r2SCAN+rVV10 predicts that a freestanding Hf₀.₅Zr₀.₅O₂ membrane with (110) faces and 12 cation layers, derived from the monoclinic P21/c polymorph (layered order with Hf and Zr each on every other plane, no surface passivation) (remark: not checked against measurements) has an average net cation charge from Bader analysis in cation layer 1, counted from the termination with the higher vacuum level of 2.59 e, an average net cation charge from Bader analysis in cation layer 2, counted from the termination with the higher vacuum level of 2.64 e, an average net cation charge from Bader analysis in cation layer 3, counted from the termination with the higher vacuum level of 2.66 e, an average net cation charge from Bader analysis in cation layer 4, counted from the termination with the higher vacuum level of 2.66 e, an average net cation charge from Bader analysis in cation layer 5, counted from the termination with the higher vacuum level of 2.66 e and an average net cation charge from Bader analysis in cation layer 6, counted from the termination with the higher vacuum level of 2.66 e.

r2SCAN+rVV10 gives a freestanding HfO₂ membrane with (100) faces and 6 cation layers, derived from the monoclinic P21/c polymorph (surface loading of 4 H₂O for every 27 Å² of each face) (remark: not checked against measurements) an average cation Bader charge in cation layer 1 from the surface (averaged over both surfaces) of 2.66 e, an average cation Bader charge in cation layer 2 from the surface (averaged over both surfaces) of 2.66 e and an average cation Bader charge in cation layer 3 from the surface (averaged over both surfaces) of 2.65 e.

r2SCAN+rVV10 predicts that a freestanding ZrO₂ membrane with (-111) faces and 5 cation layers, derived from the monoclinic P21/c polymorph (surface loading of 4 HF for every 44 Å² of each face) (remark: not checked against measurements) has an average cation Bader charge in cation layer 1 from the surface (averaged over both surfaces) of 2.72 e, an average cation Bader charge in cation layer 2 from the surface (averaged over both surfaces) of 2.67 e and an average cation Bader charge in cation layer 3 from the surface (averaged over both surfaces) of 2.67 e.

r2SCAN+rVV10 predicts that an unsupported 5-cation-layer slab model of the (01-12) surface of α-Al₂O₃ (corundum, R-3c) (bare slab, Miller indices for a 4.8 × 4.8 × 13.0 Å cell) (remark: not checked against measurements) has an average net cation charge from Bader analysis in cation layer 1, counted from the termination with the higher vacuum level of 2.48 e, an average net cation charge from Bader analysis in cation layer 2, counted from the termination with the higher vacuum level of 2.52 e, an average net cation charge from Bader analysis in cation layer 3, counted from the termination with the higher vacuum level of 2.52 e, an average net cation charge from Bader analysis in cation layer 4, counted from the termination with the higher vacuum level of 2.51 e and an average net cation charge from Bader analysis in cation layer 5, counted from the termination with the higher vacuum level of 2.50 e.